{"formula": "amorphous indium zinc oxide with an atomic In:Zn ratio of 1:3", "case": "O atom (neighbours Zn at 1.94 Å (which has 4 O), Zn at 1.96 Å (4 O), Zn at 2.01 Å (4 O), Zn at 2.01 Å (3 O); 2.4 Å from the defect) at an O vacancy (charge 0; the missing O was bonded to 2 In and 1 Zn; nearest metals Zn at 1.2 Å, In at 1.9 Å, In at 2.1 Å, Zn at 3.2 Å and Zn at 3.4 Å), 1 eV broadening, energy scale calibrated to ZnO's measured peak", "xc": "r2SCAN with half a core hole", "remark": "such values missed their lab check; a learned potential made the glass", "oxygen K-edge XAS onset (0.25 Mb cross-section threshold) [eV]": 532.18, "center of gravity of the O K-edge absorption from 528 to 548 eV [eV]": 538.96, "energy of the 1st of 4 peaks in the oxygen K-edge X-ray absorption spectrum [eV]": 534.8, "energy of the 2nd of 4 peaks in the O K-edge XANES [eV]": 537.4, "hν at O K-edge XAS peak 3 of 4 [eV]": 543.2, "X-ray absorption peak energy E_p (O K edge, 4th of 4 peaks) [eV]": 546.1}
{"formula": "amorphous gallium zinc oxide with an atomic Ga:Zn ratio of 5:1", "case": "O atom (neighbours Ga at 1.81 Å (which has 4 O), Ga at 1.82 Å (4 O), Zn at 2.09 Å (4 O)), defect-free, quenched sample 8, 1 eV broadening, energy scale calibrated to ZnO's measured peak", "xc": "r2SCAN with a full core hole", "remark": "such values missed their lab check; a learned potential made the glass", "oxygen K-edge XAS onset (0.25 Mb cross-section threshold) [eV]": 532.53, "center of gravity of the O K-edge absorption from 528 to 548 eV [eV]": 538.85, "energy of the 1st of 2 peaks in the oxygen K-edge X-ray absorption spectrum [eV]": 534.7, "energy of the 2nd of 2 peaks in the O K-edge XANES [eV]": 538.3}
{"formula": "amorphous indium gallium zinc oxide with an atomic ratio of In:Ga:Zn = 1:1:4", "case": "random O atom, defect-free", "xc": "LAK with a full core hole on r2SCAN geometries", "remark": "such values missed their lab check; a learned potential made the glass", "onset energy E_onset of the O K absorption edge at 0.25 Mb (average of 48 site values, 1 eV broadening, calibrated against the measured ZnO peak) [eV]": 532.05, "photon energy at which the O K-edge absorption cross-section rises to 0.25 Mb (lowest of 48 sites, 1 eV broadening, calibrated on the experimental ZnO peak) [eV]": 531.20, "highest O K-edge XAS onset energy among 48 sites (at a cross section of 0.25 Mb, broadened by 1 eV, aligned to the experimental ZnO peak) [eV]": 532.94, "variability (1 SD) of the O K-edge absorption threshold across 48 sites [eV]": 0.41, "mean O K-edge leading-edge position at 0.25 Mb for the 3 sites with 2 Ga and 1 Zn in the first coordination shell (1 eV broadening, calibrated to the experimental ZnO peak position) [eV]": 532.70, "mean O K-edge leading-edge position at 0.25 Mb for the 11 sites with 1 Ga and 2 Zn in the first coordination shell (1 eV broadening, calibrated to the experimental ZnO peak position) [eV]": 532.11}
{"formula": "amorphous indium gallium zinc oxide with an atomic ratio of In:Ga:Zn = 3:1:1", "case": "O atom (neighbours Ga at 1.85 Å (which has 5 O), In at 2.09 Å (5 O), In at 2.21 Å (6 O)), defect-free, quenched sample 7, 1 eV broadening, energy scale calibrated to ZnO's measured peak", "xc": "LAK with a full core hole on r2SCAN geometries", "remark": "such values missed their lab check; a learned potential made the glass", "oxygen K-edge XAS onset (0.25 Mb cross-section threshold) [eV]": 531.30, "center of gravity of the O K-edge absorption from 528 to 548 eV [eV]": 538.64, "energy of the 1st of 3 peaks in the oxygen K-edge X-ray absorption spectrum [eV]": 533.4, "energy of the 2nd of 3 peaks in the O K-edge XANES [eV]": 538.2, "hν at O K-edge XAS peak 3 of 3 [eV]": 546.0}
{"formula": "amorphous gallium zinc oxide with an atomic Ga:Zn ratio of 1:5", "case": "O atom (neighbours Zn at 1.93 Å (which has 4 O), Zn at 1.96 Å (4 O), Zn at 2.06 Å (5 O), Zn at 2.07 Å (5 O)), defect-free, quenched sample 2, 1 eV broadening, energy scale calibrated to ZnO's measured peak", "xc": "r2SCAN with a full core hole", "remark": "such values missed their lab check; a learned potential made the glass", "oxygen K-edge XAS onset (0.25 Mb cross-section threshold) [eV]": 531.62, "center of gravity of the O K-edge absorption from 528 to 548 eV [eV]": 538.77, "energy of the 1st of 4 peaks in the oxygen K-edge X-ray absorption spectrum [eV]": 533.6, "energy of the 2nd of 4 peaks in the O K-edge XANES [eV]": 537.1, "hν at O K-edge XAS peak 3 of 4 [eV]": 540.6, "X-ray absorption peak energy E_p (O K edge, 4th of 4 peaks) [eV]": 543.0}
{"formula": "amorphous indium zinc oxide with an atomic In:Zn ratio of 2:1", "case": "O atom (neighbours Zn at 1.97 Å (which has 4 O), Zn at 2.08 Å (4 O), In at 2.12 Å (5 O), In at 2.23 Å (6 O)), defect-free, quenched sample 6, 1 eV broadening, energy scale calibrated to ZnO's measured peak", "xc": "LAK with a full core hole on r2SCAN geometries", "remark": "such values missed their lab check; a learned potential made the glass", "oxygen K-edge XAS onset (0.25 Mb cross-section threshold) [eV]": 531.61, "center of gravity of the O K-edge absorption from 528 to 548 eV [eV]": 538.45, "energy of the 1st of 3 peaks in the oxygen K-edge X-ray absorption spectrum [eV]": 533.8, "energy of the 2nd of 3 peaks in the O K-edge XANES [eV]": 536.3, "hν at O K-edge XAS peak 3 of 3 [eV]": 546.2}
{"formula": "amorphous indium gallium zinc oxide with an atomic ratio of In:Ga:Zn = 3:2:1", "case": "O atom (of a hydroxyl; neighbours Ga at 1.85 Å (which has 4 O), Zn at 2.18 Å (5 O); H at 0.972 Å; 0.97 Å from the defect) at interstitial H (charge +1; as a hydroxyl; nearest metals Ga at 2.4 Å, Zn at 2.5 Å, Ga at 3.1 Å, In at 3.2 Å and Zn at 3.7 Å), 1 eV broadening, energy scale calibrated to ZnO's measured peak", "xc": "r2SCAN with a full core hole", "remark": "such values missed their lab check; a learned potential made the glass", "oxygen K-edge XAS onset (0.25 Mb cross-section threshold) [eV]": 533.62, "center of gravity of the O K-edge absorption from 528 to 548 eV [eV]": 538.98, "position of the only O K-edge absorption peak [eV]": 536.5}
{"formula": "amorphous indium gallium zinc oxide with an atomic ratio of In:Ga:Zn = 1:4:1", "case": "O atom (neighbours Ga at 1.82 Å (which has 4 O), Ga at 1.85 Å (4 O)), defect-free, quenched sample 6, 1 eV broadening, energy scale calibrated to ZnO's measured peak", "xc": "LAK with a full core hole on r2SCAN geometries", "remark": "such values missed their lab check; a learned potential made the glass", "oxygen K-edge XAS onset (0.25 Mb cross-section threshold) [eV]": 532.20, "center of gravity of the O K-edge absorption from 528 to 548 eV [eV]": 538.14, "energy of the 1st of 2 peaks in the oxygen K-edge X-ray absorption spectrum [eV]": 534.0, "energy of the 2nd of 2 peaks in the O K-edge XANES [eV]": 543.1}
{"formula": "amorphous gallium zinc oxide with an atomic Ga:Zn ratio of 2:1", "case": "O atom (neighbours Ga at 1.86 Å (which has 4 O), Ga at 1.87 Å (4 O), Zn at 1.98 Å (4 O); 2.4 Å from the defect) at an O vacancy (charge +2; the missing O was bonded to 2 Ga and 1 Zn; nearest metals Zn at 1.7 Å, Ga at 2.2 Å, Ga at 2.6 Å, Ga at 3.1 Å and Zn at 3.1 Å), 1 eV broadening, energy scale calibrated to ZnO's measured peak", "xc": "r2SCAN with a full core hole", "remark": "such values missed their lab check; a learned potential made the glass; includes a lasting rearrangement of the glass", "oxygen K-edge XAS onset (0.25 Mb cross-section threshold) [eV]": 532.92, "center of gravity of the O K-edge absorption from 528 to 548 eV [eV]": 538.42, "position of the only O K-edge absorption peak [eV]": 535.1}
{"formula": "amorphous indium gallium oxide with an atomic In:Ga ratio of 1:2", "case": "O atom (of a hydroxyl; neighbours Ga at 1.88 Å (which has 4 O), Ga at 1.91 Å (5 O); H at 0.984 Å; 0.98 Å from the defect) at interstitial H (charge +1; as a hydroxyl; nearest metals Ga at 2.6 Å, Ga at 2.6 Å, Ga at 2.7 Å, Ga at 3.1 Å and In at 3.3 Å), 1 eV broadening, energy scale calibrated to ZnO's measured peak", "xc": "r2SCAN with a full core hole", "remark": "such values missed their lab check; a learned potential made the glass; includes a lasting rearrangement of the glass", "oxygen K-edge XAS onset (0.25 Mb cross-section threshold) [eV]": 534.37, "center of gravity of the O K-edge absorption from 528 to 548 eV [eV]": 539.72, "position of the only O K-edge absorption peak [eV]": 538.2}
{"formula": "amorphous indium gallium zinc oxide with an atomic ratio of In:Ga:Zn = 5:1:3", "case": "O atom (neighbours In at 2.06 Å (which has 4 O), In at 2.21 Å (6 O), In at 2.24 Å (5 O), In at 2.25 Å (6 O); 2.52 Å from the defect) at an O vacancy (charge +2; the missing O was bonded to 3 In and 1 Zn; nearest metals Zn at 2.2 Å, In at 2.4 Å, In at 2.5 Å, In at 2.6 Å and In at 3.0 Å), 1 eV broadening, energy scale calibrated to ZnO's measured peak", "xc": "LAK with a full core hole on r2SCAN geometries", "remark": "such values missed their lab check; a learned potential made the glass", "oxygen K-edge XAS onset (0.25 Mb cross-section threshold) [eV]": 531.27, "center of gravity of the O K-edge absorption from 528 to 548 eV [eV]": 538.42, "energy of the 1st of 4 peaks in the oxygen K-edge X-ray absorption spectrum [eV]": 533.1, "energy of the 2nd of 4 peaks in the O K-edge XANES [eV]": 537.6, "hν at O K-edge XAS peak 3 of 4 [eV]": 540.6, "X-ray absorption peak energy E_p (O K edge, 4th of 4 peaks) [eV]": 546.5}
{"formula": "amorphous indium gallium oxide with an atomic In:Ga ratio of 1:1", "case": "O atom (neighbours Ga at 1.83 Å (which has 4 O), Ga at 2.01 Å (6 O), In at 2.11 Å (5 O)), defect-free, quenched sample 5, 1 eV broadening, energy scale calibrated to ZnO's measured peak", "xc": "r2SCAN with a full core hole", "remark": "such values missed their lab check; a learned potential made the glass", "oxygen K-edge XAS onset (0.25 Mb cross-section threshold) [eV]": 531.82, "center of gravity of the O K-edge absorption from 528 to 548 eV [eV]": 538.64, "energy of the 1st of 5 peaks in the oxygen K-edge X-ray absorption spectrum [eV]": 533.4, "energy of the 2nd of 5 peaks in the O K-edge XANES [eV]": 535.4, "hν at O K-edge XAS peak 3 of 5 [eV]": 537.6, "X-ray absorption peak energy E_p (O K edge, 4th of 5 peaks) [eV]": 539.8}
{"formula": "amorphous indium gallium oxide with an atomic In:Ga ratio of 2:1", "case": "O atom (neighbours Ga at 1.85 Å (which has 5 O), Ga at 1.96 Å (5 O), In at 2.08 Å (5 O)), defect-free, quenched sample 5, 1 eV broadening, energy scale calibrated to ZnO's measured peak", "xc": "LAK with a full core hole on r2SCAN geometries", "remark": "such values missed their lab check; a learned potential made the glass", "oxygen K-edge XAS onset (0.25 Mb cross-section threshold) [eV]": 532.17, "center of gravity of the O K-edge absorption from 528 to 548 eV [eV]": 538.95, "energy of the 1st of 2 peaks in the oxygen K-edge X-ray absorption spectrum [eV]": 534.8, "energy of the 2nd of 2 peaks in the O K-edge XANES [eV]": 540.4}
{"formula": "amorphous In-Ga-Zn oxide (In:Ga:Zn = 2:1:1)", "case": "O atom (neighbours In at 2.05 Å (which has 5 O), In at 2.09 Å (6 O), In at 2.19 Å (6 O); 2.94 Å from the defect) at an O vacancy (charge 0; the missing O was bonded to 1 In, 2 Ga and 1 Zn; nearest metals Ga at 1.6 Å, Ga at 1.6 Å, In at 2.2 Å, Zn at 2.4 Å and In at 3.7 Å), 1 eV broadening, energy scale calibrated to ZnO's measured peak", "xc": "LAK with a full core hole on r2SCAN geometries", "remark": "such values missed their lab check; a learned potential made the glass", "oxygen K-edge XAS onset (0.25 Mb cross-section threshold) [eV]": 530.89, "center of gravity of the O K-edge absorption from 528 to 548 eV [eV]": 538.15, "energy of the 1st of 2 peaks in the oxygen K-edge X-ray absorption spectrum [eV]": 533.1, "energy of the 2nd of 2 peaks in the O K-edge XANES [eV]": 538.3}
{"formula": "low-density amorphous structure of InGaZnO₄ at 5.53 grams per cubic centimetre", "case": "O atom (neighbours Ga at 1.76 Å (which has 4 O), Ga at 1.79 Å (4 O)), defect-free, quenched sample 5, 1 eV broadening, energy scale calibrated to ZnO's measured peak", "xc": "r2SCAN with a full core hole", "remark": "such values missed their lab check; a learned potential made the glass", "oxygen K-edge XAS onset (0.25 Mb cross-section threshold) [eV]": 531.40, "center of gravity of the O K-edge absorption from 528 to 548 eV [eV]": 538.41, "energy of the 1st of 2 peaks in the oxygen K-edge X-ray absorption spectrum [eV]": 534.6, "energy of the 2nd of 2 peaks in the O K-edge XANES [eV]": 544.0}
{"formula": "amorphous indium gallium zinc oxide with an atomic ratio of In:Ga:Zn = 4:2:3", "case": "O atom (neighbours Ga at 1.90 Å (which has 4 O), Zn at 2.06 Å (4 O), In at 2.10 Å (4 O), In at 2.29 Å (5 O); 2.2 Å from the defect) at an O vacancy (charge +2; the missing O was bonded to 2 In, 1 Ga and 1 Zn; nearest metals In at 2.1 Å, Zn at 2.3 Å, Ga at 2.5 Å, In at 2.7 Å and In at 3.4 Å), 1 eV broadening, energy scale calibrated to ZnO's measured peak", "xc": "r2SCAN with half a core hole", "remark": "such values missed their lab check; a learned potential made the glass", "oxygen K-edge XAS onset (0.25 Mb cross-section threshold) [eV]": 531.85, "center of gravity of the O K-edge absorption from 528 to 548 eV [eV]": 538.69, "energy of the 1st of 4 peaks in the oxygen K-edge X-ray absorption spectrum [eV]": 534.5, "energy of the 2nd of 4 peaks in the O K-edge XANES [eV]": 536.5, "hν at O K-edge XAS peak 3 of 4 [eV]": 539.1, "X-ray absorption peak energy E_p (O K edge, 4th of 4 peaks) [eV]": 542.4}
{"formula": "amorphous indium zinc oxide with an atomic In:Zn ratio of 1:2", "case": "O atom (of a hydroxyl; neighbours Zn at 1.92 Å (which has 4 O), Zn at 2.02 Å (4 O), In at 2.34 Å (6 O); H at 1.031 Å; 1.03 Å from the defect) at interstitial H (charge +1; as a hydroxyl; nearest metals Zn at 2.3 Å, Zn at 2.4 Å, Zn at 2.5 Å, In at 2.6 Å and Zn at 2.7 Å), 1 eV broadening, energy scale calibrated to ZnO's measured peak", "xc": "r2SCAN with a full core hole", "remark": "such values missed their lab check; a learned potential made the glass; includes a lasting rearrangement of the glass", "oxygen K-edge XAS onset (0.25 Mb cross-section threshold) [eV]": 533.43, "center of gravity of the O K-edge absorption from 528 to 548 eV [eV]": 539.48, "energy of the 1st of 2 peaks in the oxygen K-edge X-ray absorption spectrum [eV]": 536.2, "energy of the 2nd of 2 peaks in the O K-edge XANES [eV]": 540.1}
{"formula": "amorphous Ga-Zn oxide (Ga:Zn = 1:1)", "case": "O atom (neighbours Ga at 1.80 Å (which has 4 O), Ga at 1.88 Å (4 O), Zn at 1.95 Å (5 O)), defect-free, quenched sample 4, 1 eV broadening, energy scale calibrated to ZnO's measured peak", "xc": "LAK with a full core hole on r2SCAN geometries", "remark": "such values missed their lab check; a learned potential made the glass", "oxygen K-edge XAS onset (0.25 Mb cross-section threshold) [eV]": 532.81, "center of gravity of the O K-edge absorption from 528 to 548 eV [eV]": 538.94, "energy of the 1st of 4 peaks in the oxygen K-edge X-ray absorption spectrum [eV]": 534.9, "energy of the 2nd of 4 peaks in the O K-edge XANES [eV]": 537.1, "hν at O K-edge XAS peak 3 of 4 [eV]": 539.2, "X-ray absorption peak energy E_p (O K edge, 4th of 4 peaks) [eV]": 543.2}
{"formula": "amorphous In-Ga-Zn oxide (In:Ga:Zn = 1:2:1)", "case": "O atom (neighbours Ga at 1.81 Å (which has 4 O), Ga at 1.86 Å (4 O)), defect-free, quenched sample 8, 1 eV broadening, energy scale calibrated to ZnO's measured peak", "xc": "LAK with a full core hole on r2SCAN geometries", "remark": "such values missed their lab check; a learned potential made the glass", "oxygen K-edge XAS onset (0.25 Mb cross-section threshold) [eV]": 531.82, "center of gravity of the O K-edge absorption from 528 to 548 eV [eV]": 538.58, "energy of the 1st of 2 peaks in the oxygen K-edge X-ray absorption spectrum [eV]": 535.2, "energy of the 2nd of 2 peaks in the O K-edge XANES [eV]": 538.5}
{"formula": "amorphous form of Ga₂O₃", "case": "O atom (neighbours Ga at 1.83 Å (which has 4 O), Ga at 1.86 Å (4 O), Ga at 1.92 Å (5 O)), defect-free, quenched sample 5, 1 eV broadening, energy scale calibrated to ZnO's measured peak", "xc": "r2SCAN with half a core hole", "remark": "such values missed their lab check; a learned potential made the glass", "oxygen K-edge XAS onset (0.25 Mb cross-section threshold) [eV]": 533.44, "center of gravity of the O K-edge absorption from 528 to 548 eV [eV]": 539.39, "energy of the 1st of 2 peaks in the oxygen K-edge X-ray absorption spectrum [eV]": 536.4, "energy of the 2nd of 2 peaks in the O K-edge XANES [eV]": 537.9}
{"formula": "amorphous indium zinc oxide with an atomic In:Zn ratio of 5:1", "case": "O atom (neighbours Zn at 2.00 Å (which has 4 O), In at 2.14 Å (5 O), In at 2.19 Å (5 O), In at 2.23 Å (7 O)), defect-free, quenched sample 3, 1 eV broadening, energy scale calibrated to ZnO's measured peak", "xc": "LAK with a full core hole on r2SCAN geometries", "remark": "such values missed their lab check; a learned potential made the glass", "oxygen K-edge XAS onset (0.25 Mb cross-section threshold) [eV]": 531.69, "center of gravity of the O K-edge absorption from 528 to 548 eV [eV]": 538.35, "energy of the 1st of 3 peaks in the oxygen K-edge X-ray absorption spectrum [eV]": 533.7, "energy of the 2nd of 3 peaks in the O K-edge XANES [eV]": 538.4, "hν at O K-edge XAS peak 3 of 3 [eV]": 546.7}
{"formula": "amorphous indium gallium zinc oxide with an atomic ratio of In:Ga:Zn = 2:1:2", "case": "O atom (of a hydroxyl; neighbours Zn at 1.96 Å (which has 4 O), Zn at 1.96 Å (4 O), Zn at 2.19 Å (5 O); H at 0.978 Å; 0.98 Å from the defect) at interstitial H (charge +1; as a hydroxyl; nearest metals Zn at 2.4 Å, Zn at 2.5 Å, Zn at 2.5 Å, In at 2.6 Å and In at 3.0 Å), 1 eV broadening, energy scale calibrated to ZnO's measured peak", "xc": "r2SCAN with a full core hole", "remark": "such values missed their lab check; a learned potential made the glass; includes a lasting rearrangement of the glass", "oxygen K-edge XAS onset (0.25 Mb cross-section threshold) [eV]": 533.91, "center of gravity of the O K-edge absorption from 528 to 548 eV [eV]": 539.55, "energy of the 1st of 3 peaks in the oxygen K-edge X-ray absorption spectrum [eV]": 536.4, "energy of the 2nd of 3 peaks in the O K-edge XANES [eV]": 537.9, "hν at O K-edge XAS peak 3 of 3 [eV]": 545.3}
{"formula": "amorphous Ga-Zn oxide (Ga:Zn = 1:2)", "case": "O atom (neighbours Zn at 1.85 Å (which has 4 O), Zn at 1.88 Å (4 O), Zn at 1.89 Å (4 O)), defect-free, quenched sample 7, 1 eV broadening, energy scale calibrated to ZnO's measured peak", "xc": "r2SCAN with a full core hole", "remark": "such values missed their lab check; a learned potential made the glass", "oxygen K-edge XAS onset (0.25 Mb cross-section threshold) [eV]": 531.52, "center of gravity of the O K-edge absorption from 528 to 548 eV [eV]": 538.80, "energy of the 1st of 3 peaks in the oxygen K-edge X-ray absorption spectrum [eV]": 534.5, "energy of the 2nd of 3 peaks in the O K-edge XANES [eV]": 537.5, "hν at O K-edge XAS peak 3 of 3 [eV]": 545.8}
{"formula": "amorphous indium gallium oxide with an atomic In:Ga ratio of 1:5", "case": "O atom (neighbours Ga at 1.82 Å (which has 4 O), Ga at 1.85 Å (4 O), Ga at 1.91 Å (4 O); 2.44 Å from the defect) at an O vacancy (charge +2; the missing O was bonded to 3 Ga; nearest metals Ga at 2.1 Å, Ga at 2.4 Å, Ga at 3.0 Å, Ga at 3.1 Å and Ga at 3.6 Å), 1 eV broadening, energy scale calibrated to ZnO's measured peak", "xc": "LAK with a full core hole on r2SCAN geometries", "remark": "such values missed their lab check; a learned potential made the glass; includes a lasting rearrangement of the glass", "oxygen K-edge XAS onset (0.25 Mb cross-section threshold) [eV]": 532.89, "center of gravity of the O K-edge absorption from 528 to 548 eV [eV]": 538.75, "energy of the 1st of 2 peaks in the oxygen K-edge X-ray absorption spectrum [eV]": 535.3, "energy of the 2nd of 2 peaks in the O K-edge XANES [eV]": 537.4}